Simulation summary

Q: What does r2SCAN give for Zn2GeSiP4 (space group I-4)?
A: The electron band mass is 0.59 m0.

Q: What does r2SCAN give for the barium ytterbium oxide BaYb2O4 (space group Pnma)?
A: The electron band mass is 34.00 m0.

Q: What does r2SCAN+rVV10 give for the rhodium iodide RhI3 (space group R-3)?
A: The electron band mass is 2.10 m0.

Q: What does r2SCAN+rVV10 give for the cobalt thorium chloride CoTh6Cl15 (space group Im-3m)?
A: The electron band mass is 2.10 m0.

Q: What does r2SCAN+rVV10 give for C14H9LaN2O10 (space group P-1)?
A: The electron band mass is 6.50 m0.

Task: estimate the r2SCAN result for the yttrium iridium fluoride YIrF6 (space group R-3).
Answer: electron band mass 1.90 m0

Task: estimate the r2SCAN+rVV10 result for CsAtCl2 (space group R-3m).
Answer: electron band mass 1.10 m0

Q: What does r2SCAN give for CaMnSn intermetallic (space group P4/nmm)?
A: The electron band mass is 0.64 m0.

Q: What does r2SCAN+rVV10 give for the cesium potassium niobium chloride CsKNbCl6 (space group P-31c)?
A: The electron band mass is 12.00 m0.

Task: estimate the r2SCAN+rVV10 result for CsSrBi intermetallic (space group P4/nmm).
Answer: electron band mass 0.20 m0

Q: What does r2SCAN give for the lithium yttrium zirconium selenide Li3Y3ZrSe8 (space group R-3m)?
A: The electron band mass is 0.70 m0.

Task: estimate the r2SCAN+rVV10 result for CdInSbSe (space group R3m).
Answer: electron band mass 0.05 m0

Q: What does r2SCAN give for BaIn(BO3)F2 (space group P6_3/m)?
A: The electron band mass is 0.52 m0.

Q: What does r2SCAN+U give for BaLu2CoO5 (space group Pnma)?
A: The electron band mass is 7.40 m0.

Task: estimate the r2SCAN result for TlV(SeO4)2 (space group C2/m).
Answer: electron band mass 4.20 m0

Task: estimate the r2SCAN+rVV10 result for C12H10Hg (space group P2_1/c).
Answer: electron band mass 1.40 m0

Task: estimate the r2SCAN+rVV10 result for C10H11ClO3 (space group Cc).
Answer: electron band mass 10.00 m0

Q: What does r2SCAN+rVV10 give for K4PtAs2 (space group R-3m)?
A: The electron band mass is 1.60 m0.

Q: What does r2SCAN+U give for the aluminum vanadium tungsten oxide AlVWO6 (space group P-31c)?
A: The electron band mass is 3.00 m0.

Task: estimate the r2SCAN result for alpha-KHoW2O8.
Answer: electron band mass 4.00 m0

Task: estimate the r2SCAN+U result for MnFe3Cr2(PO4)6 (space group P1).
Answer: electron band mass 10.00 m0

Task: estimate the r2SCAN+rVV10 result for Cs3Ca2Br4Cl3 (space group Immm).
Answer: electron band mass 0.43 m0

Task: estimate the r2SCAN+U result for the francium thallium nickel fluoride FrTlNiF6 (space group Imma).
Answer: electron band mass 0.79 m0

Q: What does r2SCAN give for the lutetium yttrium vanadium oxide LuYV2O8 (space group I-4m2)?
A: The electron band mass is 1.20 m0.